Computed values

Crystal	Symmetry	Functional	Result
TaV2Ga	P4/mmm	r²SCAN	Bader volume averaged over Ta sites 18.6 Å^3; Bader volume averaged over V sites 12.3 Å^3; Bader volume averaged over Ga sites 17.4 Å^3
ZrIr4Zn2Sn	P4/mmm	r²SCAN	Bader volume averaged over Zr sites 11.5 Å^3; Bader volume averaged over Ir sites 19.3 Å^3; Bader volume averaged over Zn sites 10.6 Å^3; Bader volume averaged over Sn sites 13.5 Å^3
BaSn2O3	Pnn2	r²SCAN	Bader volume averaged over Ba sites 26.6 Å^3; Bader volume averaged over Sn sites 26.5 Å^3; Bader volume averaged over O sites 16.3 Å^3
RbAgO	I4/mmm	r²SCAN	Bader volume averaged over Rb sites 27.2 Å^3; Bader volume averaged over Ag sites 28.7 Å^3; Bader volume averaged over O sites 15.3 Å^3
CaZn2GaSi	I-4m2	r²SCAN	Bader volume averaged over Ca sites 14.1 Å^3; Bader volume averaged over Zn sites 18.4 Å^3; Bader volume averaged over Ga sites 18.8 Å^3; Bader volume averaged over Si sites 21.5 Å^3
CsAgHfS3	P21/m	r2SCAN+rVV10	Bader volume averaged over Cs sites 35.6 Å^3; Bader volume averaged over Ag sites 18.3 Å^3; Bader volume averaged over Hf sites 12.4 Å^3; Bader volume averaged over S sites 28.3 Å^3
TaNb2As	I-4	r²SCAN	Bader volume averaged over Ta sites 17.6 Å^3; Bader volume averaged over Nb sites 16.2 Å^3; Bader volume averaged over As sites 19.1 Å^3
ZnGa2TeS3	P1	r²SCAN	Bader volume averaged over Zn sites 14.3 Å^3; Bader volume averaged over Ga sites 13.9 Å^3; Bader volume averaged over Te sites 36.7 Å^3; Bader volume averaged over S sites 28.4 Å^3
CaPd15Bi4	P4/mmm	r²SCAN	Bader volume averaged over Ca sites 11.5 Å^3; Bader volume averaged over Pd sites 17.2 Å^3; Bader volume averaged over Bi sites 18.7 Å^3
PbAs2O4	P21/c	r²SCAN	Bader volume averaged over Pb sites 24.8 Å^3; Bader volume averaged over As sites 18.6 Å^3; Bader volume averaged over O sites 15.0 Å^3
PbMgOsO6	P312	r²SCAN	Bader volume averaged over Pb sites 19.9 Å^3; Bader volume averaged over Mg sites 4.5 Å^3; Bader volume averaged over Os sites 9.0 Å^3; Bader volume averaged over O sites 14.1 Å^3
Pd6CuGa	P4/mmm	r²SCAN	Bader volume averaged over Pd sites 15.3 Å^3; Bader volume averaged over Cu sites 11.4 Å^3; Bader volume averaged over Ga sites 11.7 Å^3
SbP5O14	Pnma	r²SCAN	Bader volume averaged over Sb sites 15.0 Å^3; Bader volume averaged over P sites 2.9 Å^3; Bader volume averaged over O sites 15.9 Å^3
ScNi2B	P6222	r²SCAN	Bader volume averaged over Sc sites 10.3 Å^3; Bader volume averaged over Ni sites 14.2 Å^3; Bader volume averaged over B sites 9.5 Å^3
Ba2HgS3	Pnma	r2SCAN+rVV10	Bader volume averaged over Ba sites 26.7 Å^3; Bader volume averaged over Hg sites 22.9 Å^3; Bader volume averaged over S sites 30.4 Å^3
Sc4NiPt5	C2/m	r²SCAN	Bader volume averaged over Sc sites 10.3 Å^3; Bader volume averaged over Ni sites 13.1 Å^3; Bader volume averaged over Pt sites 23.7 Å^3
Na2BiInO4	P2/m	r²SCAN	Bader volume averaged over Na sites 8.4 Å^3; Bader volume averaged over Bi sites 17.7 Å^3; Bader volume averaged over In sites 12.3 Å^3; Bader volume averaged over O sites 15.7 Å^3
Cr4Al8Si3	P-1	r²SCAN	Bader volume averaged over Cr sites 16.5 Å^3; Bader volume averaged over Al sites 11.1 Å^3; Bader volume averaged over Si sites 18.1 Å^3
Bi2CuMnSe5	Cmc21	r2SCAN+rVV10	Bader volume averaged over Bi sites 24.5 Å^3; Bader volume averaged over Cu sites 13.3 Å^3; Bader volume averaged over Mn sites 11.8 Å^3; Bader volume averaged over Se sites 28.0 Å^3
La2NiSiN	P21/m	r²SCAN	Bader volume averaged over La sites 22.1 Å^3; Bader volume averaged over Ni sites 16.4 Å^3; Bader volume averaged over Si sites 27.5 Å^3; Bader volume averaged over N sites 14.9 Å^3
Na3Ce2(CO3)4F	P63/mmc	r2SCAN+U	Bader volume averaged over Na sites 8.6 Å^3; Bader volume averaged over Ce sites 16.6 Å^3; Bader volume averaged over C sites 3.0 Å^3; Bader volume averaged over O sites 13.9 Å^3; Bader volume averaged over F sites 14.7 Å^3
Sc4RhCu2Zn	R-3m	r²SCAN	Bader volume averaged over Sc sites 11.3 Å^3; Bader volume averaged over Rh sites 27.1 Å^3; Bader volume averaged over Cu sites 21.3 Å^3; Bader volume averaged over Zn sites 22.9 Å^3
ScPdAs	Pnma	r²SCAN	Bader volume averaged over Sc sites 11.0 Å^3; Bader volume averaged over Pd sites 18.7 Å^3; Bader volume averaged over As sites 21.5 Å^3
Sr3Se2S	P-3m1	r2SCAN+rVV10	Bader volume averaged over Sr sites 19.3 Å^3; Bader volume averaged over Se sites 40.6 Å^3; Bader volume averaged over S sites 36.9 Å^3
La2Ni9Ge	Cmmm	r²SCAN	Bader volume averaged over La sites 19.2 Å^3; Bader volume averaged over Ni sites 12.9 Å^3; Bader volume averaged over Ge sites 15.9 Å^3
V4InAl	P4/mmm	r²SCAN	Bader volume averaged over V sites 13.8 Å^3; Bader volume averaged over In sites 21.4 Å^3; Bader volume averaged over Al sites 14.8 Å^3
Cs2AgErCl6	Fm-3m	r2SCAN+rVV10	Bader volume averaged over Cs sites 37.9 Å^3; Bader volume averaged over Ag sites 18.5 Å^3; Bader volume averaged over Er sites 13.9 Å^3; Bader volume averaged over Cl sites 31.2 Å^3
Ta3ReRu	P4/mmm	r²SCAN	Bader volume averaged over Ta sites 14.6 Å^3; Bader volume averaged over Re sites 19.7 Å^3; Bader volume averaged over Ru sites 18.3 Å^3
PaSiO4F	C2/m	r²SCAN	Bader volume averaged over Pa sites 14.8 Å^3; Bader volume averaged over Si sites 2.9 Å^3; Bader volume averaged over O sites 15.8 Å^3; Bader volume averaged over F sites 14.5 Å^3
Sr2RhPd4Sn3	P-4m2	r²SCAN	Bader volume averaged over Sr sites 18.9 Å^3; Bader volume averaged over Rh sites 21.8 Å^3; Bader volume averaged over Pd sites 22.8 Å^3; Bader volume averaged over Sn sites 23.1 Å^3
BrF3	Cmc21	r2SCAN+rVV10	Bader volume averaged over Br sites 17.7 Å^3; Bader volume averaged over F sites 14.0 Å^3
Y4Pd3Pt	Pm	r²SCAN	Bader volume averaged over Y sites 16.0 Å^3; Bader volume averaged over Pd sites 27.7 Å^3; Bader volume averaged over Pt sites 30.4 Å^3